Mo3PtTe8 (Pmm2)
functional: optB86b-vdW
calculated Eg: 0.0 eV